DFT results

Rb2NaAsCl6 (#87) by r2SCAN+rVV10 shifted to the HSE06 gap -> energy at which direct absorption first reaches 1 per micrometre 4.25 eV, theoretical energy difference ΔE (absorption onset minus band gap) 0.19 eV, energy at which direct absorption first reaches 10 per micrometre 4.31 eV, direct-transition absorption coefficient α(589 nm) 0.00 per μm, ideal PCE at 0.5 μm absorber thickness (direct transitions only) 0.0 %